With r2SCAN, we obtain for tetragonal La2YSb2 [P4/mbm, no. 127] a length of lattice vector a of 8.472 Å, a cell parameter along the c axis of 4.440 Å, a mass density of 6.359 g cm⁻³, a mean nearest-neighbour distance of 3.211 Å and an average bond length from Sb to its 9 closest atoms of 3.355 Å.
With r²SCAN+D3(BJ), we obtain for selenium-site arsenic (next to 3 Bi) in trigonal Ba2Bi2Se5 [P-3m1, no. 164] (on 1 of 20 sublattice sites) a length of lattice vector a of 4.385 Å, a cell parameter along the c axis of 17.18 Å, a ⟨d⟩ from the doped site to its 3 NNs of 2.888 Å and a ΔV/V (per-atom volumes) of -0.228 %.